DFT results

At the PBE+D3(BJ) level, a 2D sheet of NaO4TiW (space group P3m1) (2 monolayers) shows a mean distance to the nearest neighbour of 2.070 Å, a height between the outermost atoms of 18.59 Å and a mean spacing of the layers of 10.52 Å.
According to PBE, the (001) surface of Fe2NiO3 (space group I4/mmm) (6.5 Å film) has a mean distance to the nearest neighbour of 2.081 Å, a distance between the film's outermost nuclei of 4.553 Å and a shortest distance between two atoms of 2.046 Å.
According to PBE, the (110) surface of PdPtSi (space group F-43m) (4.1 Å thin film) has a mean distance to the nearest neighbour of 2.424 Å, a distance between the film's outermost nuclei of 2.183 Å and a shortest distance between two atoms of 2.403 Å.
According to r2SCAN, the (001) surface of Sr (strontium) (space group Im-3m) (7.0 Å thin film) has a mean distance to the nearest neighbour of 4.224 Å, a distance between the film's outermost nuclei of 5.015 Å and a shortest distance between two atoms of 4.224 Å.